cubic In1 Sc7 (#225) was studied in DFT (r2SCAN), where its reflectance (450 nm) equals 42 %, its reflectance (550 nm) equals 50 %, its reflectance (633 nm) equals 60 % and its reflectance (650 nm) equals 62 %.
orthorhombic Ge1 Se3 Te1 Zr1 (#36) was studied in r2SCAN+rVV10, where its bulk over shear modulus equals 1.42, its longitudinal sound speed equals 3.17 km/s, its transverse sound speed equals 1.91 km/s, its mean sound speed equals 2.11 km/s, its Debye temperature equals 213 K and its minimum lattice thermal conductivity equals 0.45 W/(m K).
CaCr2As2 (I4/mmm) was studied in DFT (r2SCAN), where its mean Bader basin volume (Ca) equals 14.4 Å³, its mean Bader basin volume (Cr) equals 13.6 Å³ and its mean Bader basin volume (As) equals 27.8 Å³.
Within DFT (r2SCAN), BaSF6 (C2) (remark: elastically unstable) is found to have an elastic constant (C11) of 65.6 GPa, an elastic constant (C12) of 29.7 GPa, an elastic constant (C13) of 26.9 GPa, an elastic constant (C22) of 47.6 GPa, an elastic constant (C23) of 20.1 GPa and an elastic constant (C33) of 34.7 GPa.
Within r2SCAN+rVV10, triclinic C14H16 (#2) is found to have a shear modulus of 6.4 GPa, a Young's modulus of 16.2 GPa, a Poisson ratio of 0.26, a density of 1.26 g/cm³, a hydrostatic bulk modulus of 11.0 GPa and a universal anisotropy index of 1.9.
triclinic Al2 S1 Se3 Zn1 (#1) was studied in DFT (r2SCAN), where its elastic constant (C11) equals 68.8 GPa, its elastic constant (C12) equals 32.5 GPa, its elastic constant (C13) equals 36.7 GPa, its elastic constant (C22) equals 67.4 GPa, its elastic constant (C23) equals 36.4 GPa and its elastic constant (C33) equals 72.7 GPa.
LaY2Rh2 (Cmcm) was studied in DFT (r2SCAN), where its interband ε2 (3 eV) equals 15 and its interband ε2 (5 eV) equals 7.0.
Within DFT (r2SCAN), Tl5AtF8 (I-4) is found to have an energy above hull of 26 meV/atom, a density of 7.65 g/cm³ and a formation energy with spin-orbit coupling of -1.773 eV/atom.
Within r2SCAN+U+rVV10, monoclinic Cl6 In1 Mg1 V1 (#5) is found to have an effective density of valence states at 300 K of 1.3e+19 per cm³, a distance to the next valence band of its spin of 0.78 eV and a distance to the valence top of the other spin of 0.02 eV.
Within DFT (r2SCAN), Sr4N2IF (R-3m) is found to have a calculated least direct gap of 2.13 eV and a calculated band gap with spin-orbit coupling of 1.97 eV.
Within DFT (r2SCAN), CaIr2Al3 (Cmcm) is found to have a colour CIELAB (L*) of 76, a colour CIELAB (a*) of 6, a colour CIELAB (b*) of 11 and a colour CIELAB (C*) of 12.
Within DFT (r2SCAN), rutile palladium dioxide is found to have a mean interband ε2 from 800 to 2500 nm of 4.0.
Li3ZnGa (P21/m) was studied in DFT (r2SCAN), where its mean Bader charge (Li) equals 0.84 e, its mean Bader charge (Zn) equals -1.18 e and its mean Bader charge (Ga) equals -1.34 e.
monoclinic Cd1 Co1 Ge2 O6 (#15) was studied in r2SCAN+U, where its net magnetic moment equals 0.00 μB per atom.
Within r2SCAN+rVV10, monoclinic Pb1 Pu1 Rb2 Se4 (#10) is found to have a distance to the next valence band of its spin of 0.32 eV.
Within r2SCAN+SOC, K2(H3PO4)(SeO4) (Pc) is found to have a valence spin splitting of 0.00 meV and a conduction spin splitting of 0.00 meV.